Zr5NiSb3 in P63/mcm by r²SCAN → mean Bader basin volume (Zr) 16.0 Å³, mean Bader basin volume (Ni) 18.2 Å³, mean Bader basin volume (Sb) 29.2 Å³
Pd<sub>6</sub>Sb<sub>2</sub>Se in P-62m by r²SCAN → mean Bader basin volume (Pd) 16.7 Å³, mean Bader basin volume (Sb) 17.8 Å³, mean Bader basin volume (Se) 17.1 Å³